Simulation summary

We ran DFT (r2SCAN) on tetragonal Nb-V-Pt compound NbVPt₁₄ in #123 and found that its volume is 15 Å³ per atom.
We ran DFT (r2SCAN) on WMoBeB in Amm2 and found that its volume is 11 Å³ per atom.
When orthorhombic yttrium iridium boride Y₂IrB₆ in #55 is calculated with DFT (r2SCAN), the volume is 11 Å³ per atom.
When orthorhombic cesium cerium telluride CsCe₂Te₆ in #38 is calculated with r2SCAN+rVV10, the volume is 38 Å³ per atom.